First-principles data

We ran PBEsol on Y₃RuGa₃Ge₂ (space group P-62m) and found that its elastic constant C33 is 187.5 GPa, its elastic constant C44 is 85.68 GPa, its Poisson's ratio (Hill average) is 0.236, its longitudinal speed of sound in a polycrystal is 5.065 km/s, its transverse speed of sound in a polycrystal is 2.978 km/s and its elastic Debye temperature is 367.3 K.

We ran PET-OMat-S (machine-learned potential) on Zr4NiGaN2 (space group P-6m2) and found that its lowest optical phonon at the zone centre (negative if imaginary) is 63.46 cm⁻¹.

We ran HSE06 on Cd3Mg3S2Se4 (space group P3m1) (-3% uniaxial strain along [11-20], other dimensions held) and found that its mean distance to the nearest neighbour is 2.523 Å, its shortest distance from Mg to its first shell of neighbours is 2.425 Å and its longest distance from Mg to its first shell of neighbours is 2.558 Å.

We ran r2SCAN on SrSn₂Se₃ (space group Immm) (uniaxial [010] strain of +2.4%, laterally clamped) and found that its calculated band gap is 0.79 eV.

We ran r2SCAN+D3(BJ) on In2AlS4 (space group I-4) and found that its density of states within about 0.2 eV of the Fermi level is 0.338 states/eV per atom.

When SO₂Cl₂ (space group Fdd2) is calculated with HSE06+D3(BJ), the calculated band gap is 5.90 eV.

When CuPb₅ (space group P4/mmm) is calculated with r2SCAN+SOC, the density of states within about 0.2 eV of the Fermi level is 0.419 states/eV per atom.

We ran PBEsol on Cr3Mo3Si2 (space group R-3) (+1% uniaxial strain along [1-100]) and found that its density of states within about 0.4 eV of the Fermi level is 0.623 states/eV per atom, its energy relative to the unstrained cell is 1.357 meV/atom and its uniaxial stress, positive in tension is 3.390 GPa.

When Pt₂NiGe (space group Fmmm) is calculated with PET-OMat-S (machine-learned potential), the formation energy is -0.32 eV/atom.

When CuCrTe₂ (space group R-3m) (pressurized to 2 GPa) is calculated with r2SCAN, the volume is 26.4 Å³/atom.

When MnCo3Ga2 (space group P-3m1) is calculated with BEEF-vdW (remark: doubtful: it includes the strain energy of another functional's geometry), the formation energy is -0.24 eV/atom.

When ordered BeS₀.₂Te₀.₈ (space group Imm2) is calculated with PBEsol, the volume is 20.4 Å³/atom.

We ran r2SCAN+SOC on Mn₃N₂ (space group I4/mmm) ((001) plane strained biaxially by +2%) (remark: not the ground state) and found that its calculated band gap is 0.00 eV.

When fcc Ar is calculated with r2SCAN+D4, the electron effective mass is 0.57 m_e. As measured, it has an electron mass of 0.5 m_e (solid, from Wannier series of Xe impurity, impurity exciton spectra).

When CO2 (space group Pbcn) (at 4.5 GPa) is calculated with rVV10, the lowest optical phonon at the zone centre (negative if imaginary) is -41.40 cm⁻¹.

When UReB₃ (space group P6₃/mmc) is calculated with MACE-MPA-0 (machine-learned potential), the lowest optical phonon at the zone centre (negative if imaginary) is 107.0 cm⁻¹.

When TiRh₂Al₅ (space group P2/m) is calculated with rMS-RPBEl, the volume is 14.9 Å³/atom.

When monoclinic benzene (C6H6) (space group P21/c) (-3% biaxial strain in the (001) plane) is calculated with HSE06+D3, the longest distance from C to its first shell of neighbours is 1.083 Å and the strain normal to the (001) plane is 3.489 %.

We ran rigid-ion Morse (force field) on Zn₂SnSiO₆ (space group R3) and found that its lowest optical phonon at the zone centre (negative if imaginary) is 134.6 cm⁻¹.

We ran PET-OMat-S (machine-learned potential) on Ti₆NiPt (space group Pm-3) and found that its bulk modulus is 140 GPa.

When Ti₄PtNiAl₆ (space group Imm2) is calculated with r2SCAN, the formation energy is -0.58 eV/atom.

When LaPdGeN (space group P4/nmm) is calculated with r2SCAN, the calculated band gap is 0.00 eV.

When MnIr₃Pd (space group Imm2) is calculated with MACE-MPA-0 (machine-learned potential) (remark: not the ground state), the formation energy is -0.02 eV/atom.

We ran BEEF-vdW on TaSnSSe₃ (space group P3m1) and found that its density of states within about 0.2 eV of the Fermi level is 0.380 states/eV per atom.

When Sc₂CoCrO₆ (space group R-3) is calculated with SevenNet-l3i5 (machine-learned potential), the volume is 10.6 Å³/atom.

We ran PBEsol on MnCdZn2 (space group I4/mmm) and found that its density is 8.120 g/cm³, its mean distance to the nearest neighbour is 2.733 Å, its lattice constant a is 4.120 Å, its lattice constant c is 7.183 Å and its mean distance from the Zn site to its 12 nearest neighbours is 2.793 Å.

We ran PBEsol on Ba₂La₂Cu₂Se₃S₃ (space group Pm) and found that its hole mass (harmonic mean over directions) is 1.340 m_e.

When MgCdY₆Al₄ (space group P4/mmm) is calculated with r2SCAN, the formation energy is -0.41 eV/atom.

When FeNi₄Cu₂ (space group C2/m) is calculated with OFR2, the density of states within about 0.2 eV of the Fermi level is 0.896 states/eV per atom, the spin polarisation near the Fermi level is -60.21 % and the largest spin moment on one atom is 2.806 μB.

When Co₄CuSe₈ (space group F-43m) (uniaxial strain ε = +2.4% along [001]) is calculated with PBEsol+DMFT, the largest lasting moment of a d shell in the paramagnet is 0.111 μB, the largest instantaneous moment of a d shell is 1.360 μB and the mass enhancement of the quasiparticles is 1.161.

When GaVO4 (space group P1) (on the lattice of GaNbO4) is calculated with PBEsol, the calculated smallest direct gap is 1.473 eV.

When CuAl2PS2 (space group I-4m2) is calculated with HSE06, the calculated smallest direct gap is 2.320 eV.